Computed values

the reaction CH2CHCH* → CHCHCH* + H* on Si-terminated IrSi(011) (axes b < a < c)
functional: harmonic transition-state theory on optB88-vdW//rev-vdW-DF2
remark: the same calculation in rev-vdW-DF2 missed its lab check on barriers
log10 of the forward rate constant in s⁻¹ (200 °C): 6.1
log10 of the forward rate constant in s⁻¹ (300 °C): 7.3
log10 of the forward rate constant in s⁻¹ (400 °C): 8.2
log10 of the backward rate constant in s⁻¹ (300 °C, per site at unit coverages): 8.6

the reaction Mo(N(CH3)2)2* + H* → Mo(N(CH3)2)* + HN(CH3)2* on Si-terminated hexagonal MoSi2(10-11)
functional: harmonic transition-state theory on RPBE//rev-vdW-DF2
remark: a lower path, on which other bonds change too, may exist
log10 of the forward rate constant in s⁻¹ (200 °C, per site at unit coverages): 0.6
log10 of the forward rate constant in s⁻¹ (300 °C, per site at unit coverages): 3.0
log10 of the forward rate constant in s⁻¹ (400 °C, per site at unit coverages): 4.7
log10 of the backward rate constant in s⁻¹ (300 °C, per site at unit coverages): -0.3

reaction Hf(N(CH3)2)(NH2)* → Hf(N(CH3)2)(NH)* + H* on Hf/N-terminated HfN(100)
functional: harmonic transition-state theory on rev-vdW-DF2
remark: this method missed its lab check on barriers; the program warned about an electronic state; the barrier may be too low, as DFT didn't follow the whole path
log10 of the forward rate constant in s⁻¹ (200 °C): 5.6
log10 of the forward rate constant in s⁻¹ (300 °C): 6.8
log10 of the forward rate constant in s⁻¹ (400 °C): 7.8
log10 of the backward rate constant in s⁻¹ (300 °C, per site at unit coverages): 3.1

surface reaction CH3NH_ads → CH3_ads + NH_ads on CoSi2(111), Si termination
functional: harmonic transition-state theory on RPBE//rev-vdW-DF2
log10 of the forward rate constant in s⁻¹ (200 °C): -10.6
log10 of the forward rate constant in s⁻¹ (300 °C): -6.3
log10 of the forward rate constant in s⁻¹ (400 °C): -3.3
log10 of the backward rate constant in s⁻¹ (300 °C, per site at unit coverages): -4.3

reaction Ni(cyclo[CCHCHCHCH])(Cp)* → Ni(Cp)* + cyclo[CCHCHCHCH]* on Ni/Si-terminated NiSi(111)
functional: harmonic transition-state theory on RPBE//rev-vdW-DF2
remark: the saddle has no imaginary mode on a rigid slab
log10 of the forward rate constant in s⁻¹ (200 °C): 12.7
log10 of the forward rate constant in s⁻¹ (300 °C): 12.6
log10 of the forward rate constant in s⁻¹ (400 °C): 12.6
log10 of the backward rate constant in s⁻¹ (300 °C, per site at unit coverages): 7.1

reaction Mo((CH3)3CN)2(N(CH3)2)2(NH2)* + H* → Mo((CH3)3CN)2(N(CH3)2)(NH2)* + HN(CH3)2* on Mo/N-terminated β-Mo2N(001)
functional: harmonic transition-state theory on optB88-vdW//rev-vdW-DF2
remark: the same calculation in rev-vdW-DF2 missed its lab check on barriers
log10 of the forward rate constant in s⁻¹ (200 °C, per site at unit coverages): 0.3
log10 of the forward rate constant in s⁻¹ (300 °C, per site at unit coverages): 2.6
log10 of the forward rate constant in s⁻¹ (400 °C, per site at unit coverages): 4.3
log10 of the backward rate constant in s⁻¹ (300 °C, per site at unit coverages): -13.1

elementary step SiCl3CH3* → CH3* + SiCl3* on Si-terminated RhSi(011) in the MnP structure (b < a < c setting)
functional: harmonic transition-state theory on rev-vdW-DF2
remark: this method missed its lab check on barriers; a structure isn't fully relaxed
log10 of the forward rate constant in s⁻¹ (200 °C): -6.3
log10 of the forward rate constant in s⁻¹ (300 °C): -2.9
log10 of the forward rate constant in s⁻¹ (400 °C): -0.5
log10 of the backward rate constant in s⁻¹ (300 °C, per site at unit coverages): -11.0
log10 of the reaction probability per collision from the gas (300 °C): -15.2

*N(CH3)3 + *O → *CH3N(CH2)CH3 + *OH on W(110)
functional: harmonic transition-state theory on rev-vdW-DF2
remark: this method missed its lab check on barriers
log10 of the forward rate constant in s⁻¹ (200 °C, per site at unit coverages): -1.2
log10 of the forward rate constant in s⁻¹ (300 °C, per site at unit coverages): 1.2
log10 of the forward rate constant in s⁻¹ (400 °C, per site at unit coverages): 2.8
log10 of the backward rate constant in s⁻¹ (300 °C, per site at unit coverages): 4.8

Ir(CH2CHCH2)(CO)2* fragmentation step giving Ir(CH2CHCH2)(CO)* + CO* on an IrAl(110) slab with an Al/Ir mixed termination
functional: harmonic transition-state theory on optB88-vdW//rev-vdW-DF2
remark: the same calculation in rev-vdW-DF2 missed its lab check on barriers
log10 of the forward rate constant in s⁻¹ (200 °C): 10.2
log10 of the forward rate constant in s⁻¹ (300 °C): 10.7
log10 of the forward rate constant in s⁻¹ (400 °C): 11.0
log10 of the backward rate constant in s⁻¹ (300 °C, per site at unit coverages): 5.5

reaction Ni(tmeda)Cl2* + H* → Ni(tmeda)Cl* + HCl* on Ni-terminated δ-Ni2Si(100) (axes b < a < c), tmeda: tetramethylethylenediamine
functional: harmonic transition-state theory on r2SCAN+rVV10//rev-vdW-DF2
remark: the same calculation in rev-vdW-DF2 missed its lab check on barriers; only an estimate, as no saddle converged
log10 of the forward rate constant in s⁻¹ (200 °C, per site at unit coverages): 5.9
log10 of the forward rate constant in s⁻¹ (300 °C, per site at unit coverages): 7.5
log10 of the forward rate constant in s⁻¹ (400 °C, per site at unit coverages): 8.6
log10 of the backward rate constant in s⁻¹ (300 °C, per site at unit coverages): 3.4

dissociation of adsorbed SiH2CH3 into adsorbed SiHCH3 and an adsorbed H atom on Si-terminated PtSi(011) (axes b < a < c)
functional: harmonic transition-state theory on optB88-vdW//rev-vdW-DF2
remark: the same calculation in rev-vdW-DF2 missed its lab check on barriers
log10 of the forward rate constant in s⁻¹ (200 °C): 4.8
log10 of the forward rate constant in s⁻¹ (300 °C): 6.1
log10 of the forward rate constant in s⁻¹ (400 °C): 7.0
log10 of the backward rate constant in s⁻¹ (300 °C, per site at unit coverages): 5.2

the reaction cyclo[CH2CHCHCHCHCH]* → C6H6* + H* on Al-terminated RuAl(100)
functional: harmonic transition-state theory on rev-vdW-DF2
remark: this method missed its lab check on barriers
log10 of the forward rate constant in s⁻¹ (200 °C): 4.9
log10 of the forward rate constant in s⁻¹ (300 °C): 6.6
log10 of the forward rate constant in s⁻¹ (400 °C): 7.8
log10 of the backward rate constant in s⁻¹ (300 °C, per site at unit coverages): 4.5